{"formula": "Ge2 Mo1 O5", "sg": "P2₁/c", "case": "wavelength: 248, thickness: 2000, diameter: 50, bias: 3, gap: HSE06, bands: semilocal", "xc": "a photodiode's simulation (drift-diffusion, with HSE06's gap and AMSET on r²SCAN's bands)", "photodiode cut-off frequency [GHz]": 0.14, "quantum efficiency under 248 nm illumination [%]": 100, "η × f_3dB [GHz]": 0.14, "photocurrent density at saturation [A/cm²]": 9.1}